DFT results

## ordered Hf0.8Ti0.2C [I4/m]
the Boltzmann equation for a metal (on r2SCAN's electron-phonon coupling, with PBEsol's spin-orbit correction) results
electronic mean free path ℓ at room temperature from r²SCAN, with any spin–orbit coupling correction included: 20.9 nm
phonon-limited electrical resistivity at room temperature (r2SCAN, including any spin-orbit correction): 17.22 uOhm cm
300 K resistivity of 8-nm-wide square nanowires from r2SCAN, corrected for spin-orbit interaction where applicable: 45.0 uOhm cm
τ_Drude (300 K, r2SCAN, SOC-corrected where applicable): 25.3 fs
ratio of the resistivity along the least conductive direction to that along the most conductive: 1.05
smallest principal value of the phonon-limited resistivity tensor at room temperature: 16.96 uOhm cm

## N8 Sc5 Zr3 [R-3m]
phonons alone in r2SCAN, at 300 K results
electronic mean free path ℓ at room temperature from r²SCAN, with any spin–orbit coupling correction included: 11.3 nm
phonon-limited electrical resistivity at room temperature (r2SCAN, including any spin-orbit correction): 11.79 uOhm cm

## Nb2 Sn1 [I4/mmm]
the Boltzmann equation for a metal (on r2SCAN's electron-phonon coupling, with PBEsol's spin-orbit correction) results
electronic mean free path ℓ at room temperature from r²SCAN, with any spin–orbit coupling correction included: 8.2 nm
phonon-limited electrical resistivity at room temperature (r2SCAN, including any spin-orbit correction): 23.24 uOhm cm
300 K resistivity of 8-nm-wide square nanowires from r2SCAN, corrected for spin-orbit interaction where applicable: 33.7 uOhm cm
τ_Drude (300 K, r2SCAN, SOC-corrected where applicable): 13.6 fs
ratio of the resistivity along the least conductive direction to that along the most conductive: 1.23
smallest principal value of the phonon-limited resistivity tensor at room temperature: 20.33 uOhm cm

## GaAl2C [P63/mmc]
phonons alone in r2SCAN, at 300 K results
electronic mean free path ℓ at room temperature from r²SCAN, with any spin–orbit coupling correction included: 9.7 nm
intrinsic (phonon-limited) resistivity ρ at room temperature: 18.65 uOhm cm

## Sb3 Sc3 Zr2 [P63/mcm]
the Boltzmann equation for a metal (on r2SCAN's electron-phonon coupling, with PBEsol's spin-orbit correction) results
electronic mean free path ℓ at room temperature from r²SCAN, with any spin–orbit coupling correction included: 7.6 nm
intrinsic (phonon-limited) resistivity ρ at room temperature: 31.86 uOhm cm
300 K resistivity of 8-nm-wide square nanowires from r2SCAN, corrected for spin-orbit interaction where applicable: 28.1 uOhm cm
τ_Drude (300 K, r2SCAN, SOC-corrected where applicable): 17.2 fs
resistivity anisotropy ρ_max/ρ_min (r2SCAN, with any spin-orbit correction): 2.09
phonon-limited resistivity at room temperature along the most conductive direction (r2SCAN, with any spin-orbit correction): 20.80 uOhm cm

## cubic TaC
the Boltzmann equation for a metal (on r2SCAN's electron-phonon coupling, with PBEsol's spin-orbit correction) results
electronic mean free path ℓ at room temperature from r²SCAN, with any spin–orbit coupling correction included: 3.6 nm
intrinsic (phonon-limited) resistivity ρ at room temperature: 19.99 uOhm cm
300 K resistivity of 8-nm-wide square nanowires from r2SCAN, corrected for spin-orbit interaction where applicable: 24.6 uOhm cm
τ_Drude (300 K, r2SCAN, SOC-corrected where applicable): 3.5 fs
resistivity anisotropy ρ_max/ρ_min (r2SCAN, with any spin-orbit correction): 1.00
phonon-limited resistivity at room temperature along the most conductive direction (r2SCAN, with any spin-orbit correction): 19.99 uOhm cm
experiment: resistivity = 25 μΩ cm (298 K)

## C4 Ti3 W1 [R-3m]
the Boltzmann equation for a metal (on r2SCAN's electron-phonon coupling, with PBEsol's spin-orbit correction) results
electronic mean free path ℓ at room temperature from r²SCAN, with any spin–orbit coupling correction included: 5.7 nm
intrinsic (phonon-limited) resistivity ρ at room temperature: 35.86 uOhm cm
300 K resistivity of 8-nm-wide square nanowires from r2SCAN, corrected for spin-orbit interaction where applicable: 55.0 uOhm cm
τ_Drude (300 K, r2SCAN, SOC-corrected where applicable): 7.3 fs
resistivity anisotropy ρ_max/ρ_min (r2SCAN, with any spin-orbit correction): 1.20
phonon-limited resistivity at room temperature along the most conductive direction (r2SCAN, with any spin-orbit correction): 31.84 uOhm cm

## Hf1 Pt6 Y1 [P4/mmm]
the Boltzmann equation for a metal (on r2SCAN's electron-phonon coupling, with PBEsol's spin-orbit correction) results
electronic mean free path ℓ at room temperature from r²SCAN, with any spin–orbit coupling correction included: 15.7 nm
phonon-limited electrical resistivity at room temperature (r2SCAN, including any spin-orbit correction): 18.10 uOhm cm
300 K resistivity of 8-nm-wide square nanowires from r2SCAN, corrected for spin-orbit interaction where applicable: 33.1 uOhm cm
τ_Drude (300 K, r2SCAN, SOC-corrected where applicable): 22.3 fs
resistivity anisotropy ρ_max/ρ_min (r2SCAN, with any spin-orbit correction): 1.13
phonon-limited resistivity at room temperature along the most conductive direction (r2SCAN, with any spin-orbit correction): 17.42 uOhm cm

## Pt4 Rh5 [I4/mmm]
the Boltzmann equation for a metal (on r2SCAN's electron-phonon coupling, with PBEsol's spin-orbit correction) results
electronic mean free path ℓ at room temperature from r²SCAN, with any spin–orbit coupling correction included: 3.6 nm
phonon-limited electrical resistivity at room temperature (r2SCAN, including any spin-orbit correction): 16.51 uOhm cm
300 K resistivity of 8-nm-wide square nanowires from r2SCAN, corrected for spin-orbit interaction where applicable: 22.7 uOhm cm
τ_Drude (300 K, r2SCAN, SOC-corrected where applicable): 8.6 fs
ratio of the resistivity along the least conductive direction to that along the most conductive: 1.04
smallest principal value of the phonon-limited resistivity tensor at room temperature: 16.14 uOhm cm

## Nb5 Si3 [I4/mcm]
phonons alone in r2SCAN, at 300 K results
electronic mean free path ℓ at room temperature from r²SCAN, with any spin–orbit coupling correction included: 4.1 nm
phonon-limited electrical resistivity at room temperature (r2SCAN, including any spin-orbit correction): 53.23 uOhm cm

## Ag10 La1 Zn2 [Fmmm]
phonons alone in r2SCAN, at 300 K results
electronic mean free path ℓ at room temperature from r²SCAN, with any spin–orbit coupling correction included: 8.6 nm
phonon-limited electrical resistivity at room temperature (r2SCAN, including any spin-orbit correction): 19.85 uOhm cm

## B2 Ta1 W1 [Amm2]
the Boltzmann equation for a metal (on r2SCAN's electron-phonon coupling, with PBEsol's spin-orbit correction) results
electronic mean free path ℓ at room temperature from r²SCAN, with any spin–orbit coupling correction included: 7.4 nm
intrinsic (phonon-limited) resistivity ρ at room temperature: 14.33 uOhm cm
300 K resistivity of 8-nm-wide square nanowires from r2SCAN, corrected for spin-orbit interaction where applicable: 20.9 uOhm cm
τ_Drude (300 K, r2SCAN, SOC-corrected where applicable): 8.9 fs
resistivity anisotropy ρ_max/ρ_min (r2SCAN, with any spin-orbit correction): 1.65
phonon-limited resistivity at room temperature along the most conductive direction (r2SCAN, with any spin-orbit correction): 11.74 uOhm cm

## Pd2InSe3 [P-3m1]
phonons alone in r2SCAN, at 300 K results
electronic mean free path ℓ at room temperature from r²SCAN, with any spin–orbit coupling correction included: 5.3 nm
intrinsic (phonon-limited) resistivity ρ at room temperature: 62.02 uOhm cm

## B1 Rh6 Ti2 [Fm-3m]
phonons alone in r2SCAN, at 300 K results
electronic mean free path ℓ at room temperature from r²SCAN, with any spin–orbit coupling correction included: 7.1 nm
intrinsic (phonon-limited) resistivity ρ at room temperature: 17.63 uOhm cm

## Sc5SbSe5 [C2/m]
the Boltzmann equation for a metal (on r2SCAN's electron-phonon coupling, with PBEsol's spin-orbit correction) results
electronic mean free path ℓ at room temperature from r²SCAN, with any spin–orbit coupling correction included: 6.8 nm
intrinsic (phonon-limited) resistivity ρ at room temperature: 35.80 uOhm cm
300 K resistivity of 8-nm-wide square nanowires from r2SCAN, corrected for spin-orbit interaction where applicable: 46.7 uOhm cm
τ_Drude (300 K, r2SCAN, SOC-corrected where applicable): 12.5 fs
resistivity anisotropy ρ_max/ρ_min (r2SCAN, with any spin-orbit correction): 1.37
phonon-limited resistivity at room temperature along the most conductive direction (r2SCAN, with any spin-orbit correction): 32.00 uOhm cm

## Cu2 Nb3 [I4/mmm]
phonons alone in r2SCAN, at 300 K results
electronic mean free path ℓ at room temperature from r²SCAN, with any spin–orbit coupling correction included: 6.0 nm
phonon-limited electrical resistivity at room temperature (r2SCAN, including any spin-orbit correction): 20.51 uOhm cm

## Nb1 Si1 [Cmcm]
phonons alone in r2SCAN, at 300 K results
electronic mean free path ℓ at room temperature from r²SCAN, with any spin–orbit coupling correction included: 4.1 nm
intrinsic (phonon-limited) resistivity ρ at room temperature: 30.90 uOhm cm